r2SCAN+rVV10 gives a shorted metal/Al0.75Y0.25N/metal structure ((0001)-oriented wurtzite film, Zr(0001) electrodes) (8 cation layers, zigzag-chain ordered alloy, hcp Zr lattice-matched to the film, monodomain, layer 1 at the interface at the tail of P) (remark: not checked against measurements; an interface reacted) a density of states at the Fermi level in cation plane 1 of 0.11 per eV per cation, a density of states at the Fermi level in cation plane 2 of 0.0088 per eV per cation, a density of states at the Fermi level in cation plane 3 of 0.0013 per eV per cation, a density of states at the Fermi level in cation plane 4 of 0.00013 per eV per cation, a density of states at the Fermi level in cation plane 5 of 0.00012 per eV per cation and a density of states at the Fermi level in cation plane 6 of 0.00080 per eV per cation.